Computed values

We ran HISS on a Ru atom occupying an Al lattice site in aluminum nitride (total magnetic moment 1 μB for q = 0 and 2 μB for q = -1) (remark: the spin is unsure; such values missed their lab check) and found that its E(q = 0, R_eq of q = -1) − E(q = 0, R_eq of q = 0) is 0.79 eV, its mean number of phonons emitted (Huang–Rhys factor) on relaxing in charge state 0 from the charge -1 geometry is 10, its effective mode energy in charge state 0, one-dimensional 0/-1 configuration coordinate is 70 meV, its E(q = -1, R_eq of q = 0) − E(q = -1, R_eq of q = -1) is 0.81 eV, its mean number of phonons emitted (Huang–Rhys factor) on relaxing in charge state -1 from the charge 0 geometry is 11 and its effective mode energy in charge state -1, one-dimensional 0/-1 configuration coordinate is 67 meV.